the CrN (112̄0) surface [P6̄m2] (8.0 Å film) was studied in PBE, where its net magnetization equals 0.39 Bohr magnetons per atom.

P replacing Se (PSe) in a sheet of NbSe₂ (under +0.5% of biaxial strain in its plane, 4.17% P) was studied in LDA, where its vacuum work function equals 5.63 eV.

the ordered NbAs₀.₅P₀.₅ (010) surface [Imm2] (8.5 Å film) was studied in RPBE, where its density of electronic states g(E) within roughly 0.2 eV on either side of the Fermi level equals 0.719 states/eV per atom.

A (001) slab of Fe (about 10 Å thick, with Co for the outermost Fe) was studied in PBE, where its average nearest-neighbor distance equals 2.419 Å, its thickness between the outermost atoms equals 8.460 Å and its distance from a substituent to the closest unsubstituted atom of the slab equals 2.391 Å.